DFT results

compound; symmetry; theory; formation energy [eV per atom]; lab value
CuO; P6_422, hexagonal; r2SCAN; -0.68; CuO (tenorite, C2/c): formation enthalpy -0.8152 eV/atom (298 K)